DFT results

r2SCAN+rVV10 gives the etch step (*N)2(*NH)SiBr + HF(g) + H2O(g) → (*N)2(*NH)SiF + HBr(g) + H2O(g) (HF replacing Br, with H2O as the proton's relay) on β-Si3N4(0001) with 6.0 NH2 and 6.0 NH per nm² (1.50 nm² cell) (remark: the saddle covers only part of the step) a dipole change Δμ per cell along the outward surface normal (TS minus starting surface) of -0.47 e Å.
HSE06 on r2SCAN geometries gives an O atom (of a hydroxyl; neighbours Zn at 2.02 Å (which has 5 O), Zn at 2.06 Å (5 O), In at 2.22 Å (6 O); H at 0.973 Å; 0.97 Å from the defect) at interstitial H (charge -1; as a hydroxyl; nearest metals Zn at 2.4 Å, Zn at 2.5 Å, Ga at 2.5 Å, Ga at 2.5 Å and In at 2.8 Å) in amorphous InGaZnO4 (remark: such values missed their lab check; a learned potential made the glass; metals trap two of the electrons, and in HSE06 such forms are almost never as stable as charge +1) a ¹⁷O QCC (C_Q) of -5.49 MHz and a quadrupolar asymmetry parameter ηQ of 0.46.
HSE06 on r2SCAN geometries gives an O atom (bonded to 3 Ga at 1.89 to 1.91 Å) in amorphous 1:1:2 indium-gallium-zinc oxide (pristine structure from quench run 2) (remark: such values missed their lab check; a learned potential made the glass) a ¹⁷O QCC (C_Q) of 5.78 MHz.
HSE06 gives O interstitial in a TaN(001)/monoclinic HfO2(001)/TaN(001) stack (host: monoclinic HfO2, distance from electrode surface plane: 7.5 Å at interface 1, defects per unit area: 7.5×10¹³ cm⁻²) (remark: one site in one model; the defect moves or rebonds away from this site) a defect charge state q at the Fermi level of the electrode of 0.00 e, a change in the electrode's Bader electron count caused by the defect of 0.02, a nearest-neighbour distance of the O atom (O–Hf) of 2.05 Å and an oxygen Bader charge of -1.38 e.
r2SCAN on HSE06 geometries gives the P_Si–As_Si complex in alpha-quartz SiO2 (charge +1, spin 1/2, about C1 symmetry, nucleus: O with 1 Si at 1.64 Å and 1 As at 1.72 Å, 1.72 Å from the atom with the most spin) (remark: this charge is never the stable one; in a test radical the isotropic part was over 25% off the all-electron value) a ¹⁷O A_iso of -68.7 MHz and a ¹⁷O anisotropic hfi parameter (A∥ − a)/2 of -7.40 MHz.
PBEsol on HSE06 geometries predicts that Fe_Hf in baddeleyite-type HfO2 (charge -2, spin 2, about C1 symmetry, nucleus: O with 3 Hf at 2.11 to 2.19 Å and 1 Fe at 2.23 Å, 2.23 Å from the atom with the most spin, mean of 2 alike) has a ¹⁷O A_iso of -7.99 MHz, a ¹⁷O anisotropic hfi parameter (A∥ − a)/2 of -1.53 MHz, an electric quadrupole interaction constant eQV_zz/h of O-17 of -0.77 MHz and a local spin population from Voronoi analysis of 0.038 electrons.
r2SCAN+rVV10 gives the reaction SiH3* + H* → SiH2* + H2(g) (elimination from an adsorbed fragment; the group's H leaves with the other site's H) at two bonded surface atoms (Ge-SiH3 and Ge-H) on otherwise H-passivated Si(110) surface (surface supercell of 1.25 nm²) (remark: not checked against measurements; may be too high, as the path was followed without spin; the path's product lies well above the lowest) a backward barrier from the adsorbed products of 0.34 eV.
r2SCAN predicts that an O atom (bonded to 1 In and 2 Ga; 3.72 Å from the defect) at interstitial H (charge +1; as a hydroxyl; nearest metals In at 2.6 Å, Zn at 2.7 Å, In at 2.7 Å, Ga at 2.7 Å and In at 2.8 Å) in amorphous 3:1:1 indium-gallium-zinc oxide (remark: such values missed their lab check; a learned potential made the glass) has a ¹⁷O QCC (C_Q) of 3.76 MHz and a quadrupolar asymmetry parameter ηQ of 0.59.
r2SCAN-D4//ωB97X-D3(BJ) gives gaseous RuOCl (name: chlorooxoruthenium) (remark: not checked against measurements; a ground state's spin is unsure) an adiabatic ionisation potential (AIP) of 9.34 eV, an electron affinity at the fixed neutral geometry of 1.93 eV and an adiabatic EA of 2.34 eV.
r2SCAN on r2SCAN+rVV10 geometries predicts that one Ar atom in fluorosilicate glass (SiOF) with 7% F (modelled as Si36F8O68) (remark: not checked against measurements; the glass is a bond-switching model) has a dissolution energy at the most favourable site (referenced to the free gas, negative for binding, 5-cell median) of -0.08 eV.
transition-state theory on HSE06-D3(BJ)//r2SCAN+rVV10 predicts that the etch step F2(g) → F (on a further Si and a further Si) + F (on the site's neighbour Si), with the surface's Si-Si parted (the first reaction of F2 near the Si-Si dimer bond of (*O)2(*SiF)SiF; O inserted in two of its back bonds) on (100) silicon with a 2×1 dimer reconstruction and every dimer atom singly F-terminated (in-plane cell area of 1.18 nm²) (remark: r2SCAN+rVV10 missed its lab check on barriers; another bond may react more easily) has a log base 10 of the number of barrier crossings per second per open site from the gas at 25 °C and 1 Torr of 1.0, a log base 10 of the number of barrier crossings per second per open site from the gas at 250 °C and 1 Torr of 2.1 and a log base 10 of the number of barrier crossings per second per open site from the gas at 600 °C and 1 Torr of 2.8.
r2SCAN-D4//ωB97X-D3(BJ) gives the gas-phase dissociative ionization e⁻ + AsH2(vinyl) → AsH(vinyl)⁺ + H + 2 e⁻ (remark: not checked against measurements) a 0 K thermochemical threshold energy of 11.11 eV.
LAK on r2SCAN geometries predicts that an O atom (bonded to 3 In and 1 Zn; 3.32 Å from the defect) at an O vacancy (charge +2; the missing O was bonded to 2 In and 1 Zn; nearest metals Zn at 2.1 Å, In at 2.4 Å, In at 2.4 Å, Zn at 3.0 Å and In at 3.3 Å) in amorphous 5:1:6 indium-gallium-zinc oxide (remark: such values missed their lab check; a learned potential made the glass; includes a lasting rearrangement of the glass) has a ¹⁷O QCC (C_Q) of 1.83 MHz.
r2SCAN + spin-orbit coupling predicts that hexagonal WC (remark: not checked against measurements) has a resistivity–mean free path product for transport along a, constant-λ approximation of 30.3 ×10⁻¹⁶ Ω m², a resistivity–mean free path product for transport along c, constant-λ approximation of 34.3 ×10⁻¹⁶ Ω m² and a (ρ₀λ)_avg, average over transport directions, constant mean free path of 31.6 ×10⁻¹⁶ Ω m².
r2SCAN+rVV10 predicts that a top Zn atom (originally bonded to 4 Cl) carrying 1 PMe3 on δ-ZnCl2(100) (1.82 nm² cell) has a QTAIM charge of the Zn atom of 1.10 e, a total Bader charge of the ligands of 0.31 e, a Zn atom outward displacement of 0.59 Å, a d_min(Zn–surface) of 2.38 Å and a remaining surface coordination of the Zn atom, ligands excluded of 4.
HSE06 on r2SCAN geometries gives an O atom (bonded to 2 In and 2 Ga; 3.13 Å from the defect) at an O vacancy (charge +2; the missing O was bonded to 2 In and 1 Ga; nearest metals Ga at 2.5 Å, In at 2.5 Å, In at 2.6 Å, Ga at 2.7 Å and In at 3.4 Å) in In-Ga-O in the amorphous phase (In:Ga at. ratio 1:1) (remark: such values missed their lab check; a learned potential made the glass) a ¹⁷O QCC (C_Q) of -2.09 MHz.